Computed values

Formula & Symmetry & System & Theory & Remark & Result \\
\hline
GaAs & - & iridium substitutional on gallium, charge 0, spin 1, about Cs symmetry, nucleus: As with 1 Ir at 2.40 Å and 3 Ga at 2.45 to 2.49 Å, 2.4 Å from the atom with the most spin, mean of 2 alike & PBEsol on HSE06 geometries & the ground state is unsure & ⁷⁵As nuclear quadrupole coupling constant 24.0 MHz; ∫(ρ↑ − ρ↓) dV over the atom's Voronoi cell 0.128 electrons \\
α-quartz SiO$_2$ & - & defect pair of an arsenic substitutional on silicon and a zirconium substitutional on silicon, charge 0, spin 1/2, about C1 symmetry, nucleus: As with 4 O at 1.72 to 1.86 Å, part of the defect and with the most spin & HSE06 & this charge is never the stable one & ⁷⁵As nuclear quadrupole coupling constant -108 MHz; asymmetry parameter of the electric-field-gradient (EFG) tensor 0.25; ∫(ρ↑ − ρ↓) dV over the atom's Voronoi cell 0.435 electrons; l = 0 projected spin population in the atom's PAW sphere 0.165 electrons; spin-up minus spin-down p occupation in the atom's PAW sphere 0.116 electrons; d contribution to the site's PAW-sphere spin magnetisation 0.017 electrons \\
diamond cubic Si & Fd-3m & As on Si's site next to S on Si's site, charge 0, spin 1/2, about Cs symmetry, nucleus: As with 3 Si at 2.37 Å, part of the defect, 4.01 Å from the atom with the most spin & HSE06 & the cell is far too small for this state & ⁷⁵As nuclear quadrupole coupling constant -105 MHz; asymmetry parameter of the electric-field-gradient (EFG) tensor 0.01; ∫(ρ↑ − ρ↓) dV over the atom's Voronoi cell 0.007 electrons; l = 0 projected spin population in the atom's PAW sphere 0.005 electrons; spin-up minus spin-down p occupation in the atom's PAW sphere -0.001 electrons \\